Calculated properties

substitutional C at an inner N site in a freestanding WSi₂N₄ monolayer by r2SCAN+rVV10 (remark: depends on the cell's size; not checked against measurements) -> formation energy when neutral (from graphite and N2 gas) 3.06 eV
Si on S's site in free-standing monolayer GaS by hybrid DFT (HSE06) (remark: a lower bound, as the guest's own compounds aren't counted; not checked against measurements) -> E_f (q = 0, Ga-rich, μ_Si = μ(diamond-structure Si)) 1.86 eV, E_f (q = 0, S-rich, μ_Si = μ(diamond-structure Si)) 3.41 eV
substitutional chlorine pair on neighboring S sites in opposite sublayers of substrate-free monolayer WS₂ (2H phase) by rev-vdW-DF2 (remark: not checked against measurements) -> formation energy for q = 0, chemical potentials from Cl₂ gas and α-S 2.57 eV
C on N's site beside a vacancy of N in free-standing monolayer h-BN by rev-vdW-DF2 (remark: a lower bound, as the guest's own compounds aren't counted; not checked against measurements) -> neutral-defect formation energy (boron-rich, C from graphite) 4.68 eV, neutral-defect formation energy (nitrogen-rich, C from graphite) 9.78 eV
Ni on the Pt site with a neighbouring Se vacancy in a free-standing 1T-PtSe₂ monolayer by rev-vdW-DF2 (remark: depends on the cell's size; a lower bound, as the guest's own compounds aren't counted; not checked against measurements) -> neutral defect formation energy (Pt-rich, Ni from fcc Ni) 1.65 eV, neutral defect formation energy (Se-rich, Ni from fcc Ni) 1.21 eV
Ni_W+V_Se defect complex in free-standing 2H-WSe₂ single layer by rev-vdW-DF2 (remark: a lower bound, as the guest's own compounds aren't counted; not checked against measurements) -> neutral defect formation energy (W-rich, Ni from fcc Ni) 3.80 eV, neutral defect formation energy (Se-rich, Ni from fcc Ni) 3.06 eV
Ti_Mo+V_Te defect complex in free-standing 2H-MoTe₂ single layer by hybrid DFT (HSE06) (remark: not checked against measurements) -> formation energy when neutral (from hcp Ti, bcc Mo and solid Te) 1.51 eV
free-standing single layer of 1T-ZrS₂ with one adsorbed palladium atom by rev-vdW-DF2 (remark: not checked against measurements) -> E^f[D^0] with fcc Pd as the Pd reservoir 0.35 eV
As on Se's site in free-standing monolayer 1T-SnSe2 by rev-vdW-DF2 (remark: a lower bound, as the guest's own compounds aren't counted; not checked against measurements) -> Sn-rich formation energy for charge state q = 0, with arsenic supplied from solid As 1.26 eV, Se-rich formation energy for charge state q = 0, with arsenic supplied from solid As 1.66 eV
NO on P's site in free-standing monolayer phosphorene by r2SCAN+rVV10 (remark: not checked against measurements) -> formation energy when neutral (from N2 gas, O2 gas and black P) -1.97 eV, E_f(q = 0) with μ_P from the pristine monolayer and other chemical potentials from the elements -1.88 eV
Cl substituting for Se beside an empty Se site in the other Se sublayer of an unsupported 2H-MoSe₂ monolayer by rev-vdW-DF2 (remark: not checked against measurements) -> uncharged-defect formation energy (μ from Cl₂ gas and solid Se) 2.77 eV
Sb substituting for S in free-standing monolayer 1T-PtS₂ by hybrid DFT (HSE06) (remark: a hybrid suits the metal reservoir poorly; not checked against measurements) -> formation energy of the neutral defect relative to solid Sb and α-S 1.41 eV